Calculated properties

| formula | space group | functional | average electron effective mass [m_e] |
|---|---|---|---|
| NbSeS | R3m, no. 160 | r²SCAN+rVV10 | 3.50 |